Simulation summary

[r2SCAN] CaZnO2(10-10) in P3121, #152, film thickness 6.3 Å: calculated band gap = 2.73 eV
[r²SCAN+SOC] CaPdGa2Ge(100) in I4mm, #107, film thickness 4.1 Å: calculated band gap = 0.00 eV
[HSE06] Au2SnSb2 in R-3m, #166: calculated band gap = 0.00 eV
[HSE06] NbSi2C3(100) in Imm2, #44, film thickness 9.4 Å: calculated band gap = 0.00 eV
[PBEsol] Ag2TeS(100) in Cmc21, #36, film thickness 8.9 Å: calculated band gap = 0.82 eV
[r2SCAN] antiperovskite Sc3InN: calculated band gap = 0.00 eV
[HSE06] FeIr2Ni8(100) in C2/m, #12, film thickness 12.3 Å: calculated band gap = 0.00 eV
[HISS] MoNi2Si2(100) in P4/mbm, #127, film thickness 13.4 Å: calculated band gap = 0.00 eV